First-principles data

PBEsol gives YMn3Ga9 (C2/m) (+3% uniaxial strain along [001]) a volume of 15 Å³ per atom.

LDA predicts that Ca3MgC4N8 (R-3m) has a volume of 13 Å³ per atom.

LDA gives Ca2ScBiO6 (Fm-3m, cubic) a volume of 13 Å³ per atom.

MACE-MPA-0 (machine-learned potential) predicts that Zr6C (P-31m) has a volume of 21 Å³ per atom.